We ran PBEsol on monoclinic Hf₃NiSi₄ [Pm, #6] and found that its density of states within about 0.2 eV of the Fermi level is 0.463 states/eV per atom.

We ran r²SCAN on PbHgSeTe [R3m] and found that its density of states within about 0.2 eV of the Fermi level is 0.223 states/eV per atom and its mean Fermi velocity is 5.614 10⁵ m/s.

When B2 RuAl (+0.75% biaxial strain in the (111) plane) is calculated with AM05, the density of states within about 0.2 eV of the Fermi level is 0.786 states/eV per atom, the mean Fermi velocity is 5.610 10⁵ m/s, the energy relative to the unstrained cell is 2.172 meV/atom and the mean in-plane stress, positive in tension is 3.354 GPa.

We ran rev-vdW-DF2 on hexagonal MoRu [P6̄m2, #187] and found that its density of states within about 0.2 eV of the Fermi level is 0.927 states/eV per atom and its mean Fermi velocity is 5.034 10⁵ m/s.

We ran LDA on Sc2ZnSi [P4/mmm] (at 6 GPa) and found that its density of states within about 0.2 eV of the Fermi level is 0.598 states/eV per atom and its mean Fermi velocity is 2.876 10⁵ m/s.

When PdPt3Si4 [Amm2] (+1% uniaxial strain along [010]) is calculated with PBEsol (remark: doubtful), the density of states within about 0.2 eV of the Fermi level is 0.138 states/eV per atom.

When orthorhombic HfSi₂ [Immm, #71] is calculated with PBEsol, the density of states within about 0.2 eV of the Fermi level is 0.554 states/eV per atom, the mean Fermi velocity is 5.836 10⁵ m/s, the shear modulus (Hill average) is 79.61 GPa, the Young's modulus (Hill average) is 201.5 GPa, the energy relative to the Fddd structure is 178.8 meV/atom and the Poisson's ratio (Hill average) is 0.265.

When tetragonal CoPtSi₄ [P4/mmm, #123] (on the lattice of CoNiSi4) is calculated with LDA, the density of states within about 0.2 eV of the Fermi level is 0.183 states/eV per atom.

We ran vdW-DF-cx on trigonal GaVCSn [P3m1, #156] (on the lattice of GaVCGe) and found that its density of states within about 0.2 eV of the Fermi level is 0.636 states/eV per atom and its mean Fermi velocity is 2.732 10⁵ m/s.

When cubic ordered CdSe₀.₇₅S₀.₂₅ [Pm3̄m, #221] is calculated with RPBE (remark: doubtful), the density of states within about 0.2 eV of the Fermi level is 0.121 states/eV per atom.

We ran RPBE on orthorhombic GeSiC [Imm2, #44] (+1% biaxial strain in the (001) plane) and found that its density of states within about 0.2 eV of the Fermi level is 0.050 states/eV per atom.

When tetragonal BaNi₂As₂ is calculated with PBE, the density of states within about 0.2 eV of the Fermi level is 0.768 states/eV per atom.

We ran LDA on GePb2C3 [P3m1] and found that its density of states within about 0.2 eV of the Fermi level is 0.295 states/eV per atom.

We ran rSCAN on orthorhombic ordered TiNb₀.₅Ta₀.₅Si₂ [Pmmm, #47] (+1.6% biaxial strain in the (010) plane) and found that its density of states within about 0.2 eV of the Fermi level is 0.485 states/eV per atom.

We ran PBE+D3(BJ) on tetragonal CuSe [P4/nmm, #129] (+2.4% biaxial strain in the (001) plane) and found that its density of states within about 0.2 eV of the Fermi level is 0.730 states/eV per atom, its energy relative to the unstrained cell is 5.305 meV/atom and its mean in-plane stress, positive in tension is 1.952 GPa.

When gamma TiAl is calculated with LDA, the density of states within about 0.2 eV of the Fermi level is 0.869 states/eV per atom and the mean Fermi velocity is 3.837 10⁵ m/s.

We ran WC on PtNiGe2 [Pmc21] and found that its density of states within about 0.2 eV of the Fermi level is 0.303 states/eV per atom.

When Fe7W [Im-3m] (+1.5% shear strain between [110] and [001]) is calculated with PBEsol, the density of states within about 0.2 eV of the Fermi level is 0.599 states/eV per atom, the spin polarisation near the Fermi level is 6.48 %, the largest spin moment on one atom is 2.409 μB, the energy relative to the unstrained cell is 1.205 meV/atom and the shear stress is 2.209 GPa.

When Zr4WC5 [R-3m] is calculated with LDA (VWN), the density of states within about 0.2 eV of the Fermi level is 0.245 states/eV per atom.

We ran r²SCAN on B2 TiRu (at 5 GPa) and found that its density of states within about 0.2 eV of the Fermi level is 0.224 states/eV per atom and its mean Fermi velocity is 7.649 10⁵ m/s.

We ran PBE+D3(BJ) on trigonal HfPtSSe₃ [P3m1, #156] and found that its density of states within about 0.2 eV of the Fermi level is 0.107 states/eV per atom, its shear modulus (Hill average) is 28.39 GPa, its Young's modulus (Hill average) is 69.30 GPa, its elastic constant C11 is 138.6 GPa, its elastic constant C12 is 35.84 GPa and its elastic constant C13 is 16.17 GPa.

When hexagonal Pt₂Si₃ [P6₃/mmc, #194] (+2.4% biaxial strain in the (0001) plane) is calculated with r²SCAN, the density of states within about 0.2 eV of the Fermi level is 0.264 states/eV per atom, the energy relative to the unstrained cell is 19.39 meV/atom and the mean in-plane stress, positive in tension is 7.813 GPa.

We ran r²SCAN on tetragonal KLaRu₂O₆ [I4̄2m, #121] (+1.5% biaxial strain in the (001) plane) and found that its density of states within about 0.2 eV of the Fermi level is 0.294 states/eV per atom, its spin polarisation near the Fermi level is -92.68 %, its largest spin moment on one atom is 1.401 μB, its energy relative to the unstrained cell is 5.324 meV/atom and its mean in-plane stress, positive in tension is 4.741 GPa.

When rhombohedral ordered Ge₀.₅Sn₀.₅C [R3m, #160] (+2.4% uniaxial strain along [0001], other dimensions held) is calculated with PBE, the density of states within about 0.2 eV of the Fermi level is 0.102 states/eV per atom, the energy relative to the unstrained cell is 7.247 meV/atom and the uniaxial stress, positive in tension is 6.199 GPa.

We ran vdW-DF-C09 on NbWN2Cl2 [Cm] and found that its density of states within about 0.2 eV of the Fermi level is 0.300 states/eV per atom.

When orthorhombic NbWCN [Pmm2, #25] (+2.25% shear strain between [001] and [010]) is calculated with rev-vdW-DF2, the density of states within about 0.2 eV of the Fermi level is 0.116 states/eV per atom.

We ran PBE on rhombohedral Si₂CGe [R3m, #160] (-0.5% uniaxial strain along [0001]) and found that its density of states within about 0.2 eV of the Fermi level is 0.212 states/eV per atom.

We ran PBE on Y2Ni3PCl [R3m] (-1% uniaxial strain along [0001]) and found that its density of states within about 0.2 eV of the Fermi level is 0.508 states/eV per atom, its energy relative to the unstrained cell is 0.218 meV/atom and its uniaxial stress, positive in tension is -0.328 GPa.

We ran r²SCAN on hexagonal Sc₂GaBi₃ [P6̄m2, #187] (-2.25% biaxial strain in the (11-20) plane) and found that its density of states within about 0.2 eV of the Fermi level is 0.504 states/eV per atom.

We ran PBEsol on PtNi3Ge2Si2 [Amm2] and found that its density of states within about 0.2 eV of the Fermi level is 0.305 states/eV per atom.

When hexagonal NiSi [P6₃/mmc, #194] (started as NiAs type) is calculated with BLYP, the density of states within about 0.2 eV of the Fermi level is 0.473 states/eV per atom, the mean Fermi velocity is 6.788 10⁵ m/s, the shear modulus (Hill average) is 46.09 GPa, the Young's modulus (Hill average) is 125.1 GPa, the energy relative to the P213 structure is -120.3 meV/atom and the Poisson's ratio (Hill average) is 0.357. In experiments on NiSi (Pnma), the Young's modulus is 132 GPa (average for polycrystalline thin film).

We ran LAK on orthorhombic ordered W₀.₅Mo₀.₅ [Cmmm, #65] (-3.6% biaxial strain in the (001) plane, other dimensions held) and found that its density of states within about 0.2 eV of the Fermi level is 0.454 states/eV per atom, its energy relative to the unstrained cell is 93.55 meV/atom and its mean in-plane stress, positive in tension is -27.95 GPa.